Simulation summary

r2SCAN gives Zr6CN5 (C2/m) a shear modulus of 164 GPa and a modulus of elasticity of 405 GPa. r2SCAN gives the (001) facet of OsFeLaSi2 (I-4m2) an electron work function of 2.37 eV.